DFT results

DFT (r2SCAN) run on Ba2Pd6ZnGe in C2/m finished: mean Bader basin volume (Ba) = 26.2 Å³, mean Bader basin volume (Pd) = 21.9 Å³, mean Bader basin volume (Zn) = 15.9 Å³, mean Bader basin volume (Ge) = 17.1 Å³
DFT (r2SCAN) run on NbSiO4 in #141 finished: gap slope with pressure = -15.1 meV/GPa, calculated gap slope with log volume = 3.17 eV, log moment slope with log volume = 0.20, hydrostatic bulk modulus = 211 GPa